Formula & Space group & Method & avg. mh* at the HSE06 level [mₑ] \\
\hline
ZrNH & No. 216 & HSE06 with spin-orbit coupling where it matters, averaged at 300 K, over all directions & 0.88 \\